DFT results

Task: estimate the HSE result for interstitial H near the HfO$_2$/GaAs(110) interface (6.2 Å into the GaAs from interface 2, the lower (110) face of GaAs against HfO2, bonded to 1 As + 1 Ga at charge +1, bonded to 1 Ga at charge -1) (remark: one site in one model; its depth differs with its charge; this method missed its lab check).
Answer: ε(+1/-1) − E$_{VBM}$, GaAs 0.80 eV, (+1/-1) charge transition level below the CBM of GaAs 0.45 eV, (+1/-1) charge transition level above the a-HfO$_2$ VBM 3.98 eV and energy from the +1/-1 transition level up to the amorphous HfO$_2$ CBM 1.57 eV